Simulation summary

Compound; Case; Functional; Remark; Relative SOC correction to m_opt for the undoped host with rigid bands at the same electron concentration n [%]
wurtzite-phase CdS (P6_3mc) with an Ga concentration of 2.8×10²⁰ cm⁻³ (1.39% of the Cd sites); neutral dopant superlattice, r2SCAN+rVV10 cell parameters of the undoped host; r2SCAN; the same calculation in HSE06 missed its lab check; 0.0
Te-site-doped CdTe (F-43m) with 4.5×10²⁰ Cl atoms per cm³ (3.12% of that sublattice); neutral dopant superlattice, r2SCAN+rVV10 cell parameters of the undoped host; r2SCAN; the same calculation in HSE06 missed its lab check; 0.0